Computed values

Compound	Space group	System	expt.	Functional	Result
trigonal Ta$_6$CN$_2$	P-31m	sulfur-for-nitrogen substitution (S$_\text{N}$), 1 in 6	-	GGA-PBE	lattice constant a 5.409 Å; lattice constant c 4.983 Å; mean distance from the doped site to its 6 nearest neighbours 2.333 Å; change in volume per atom 3.117 %
2H-MoTe2	P63/mmc	-	a = 3.519, c = 13.964 Å (2H, slightly Te-deficient, MoTe2-x with x 0.01-0.1), density 7.7 g/cm³ (hexagonal, 298 K)	rev-vdW-DF2	lattice constant a 3.534 Å; lattice constant c 14.06 Å; density 7.667 g/cm³; mean distance to the nearest neighbour 2.731 Å; mean spacing of the layers 7.032 Å